Calculated properties

ωB97M-V/SMD//B3LYP-D4 with no outer waters gives [AsO(C2H3O2)2(OH)2]⁻(aq) (trigonal bipyramidal, singlet, ligand bound by 2 carboxyl O; ligand, in any protonation state: acetate) an intrinsic atomic orbital charge on As of 2.10 e, a mean intrinsic atomic orbital charge per acetate ligand of -0.55 e, a mean intrinsic atomic orbital charge per hydroxide ligand of -0.47 e, an intrinsic atomic orbital charge on the oxo ligand of -1.06 e and an intrinsic atomic orbital charge on the most positive H of 0.384 e.